DFT results

At the r2SCAN level, V4SnGeC2 (P-6m2, #187) shows a ρλ product along the least favorable axis of 31.9 ×10⁻¹⁶ Ω m² and a current spin polarization of -1 %. At the r²SCAN+rVV10 level, Ag2ZnSeBr2 (Cmc21) shows an average partial charge on silver by Bader partitioning of 0.42 e, an average partial charge on zinc by Bader partitioning of 0.91 e, an average partial charge on selenium by Bader partitioning of -0.72 e and an average partial charge on bromine by Bader partitioning of -0.51 e. At the r2SCAN level, Y3Cu2Al9 (Immm, #71) shows a first-neighbor distance r(Cu–Al) of 2.48 Å, a closest Al–Al contact distance of 2.62 Å, a first-neighbor distance r(Y–Cu) of 3.09 Å and a first-neighbor distance r(Y–Al) of 3.10 Å. According to r2SCAN, La8Co2C (C2/m, #12) has an average Bader volume of La of 32.7 Å³, an average Bader volume of Co of 25.6 Å³ and an average Bader volume of C of 18.3 Å³.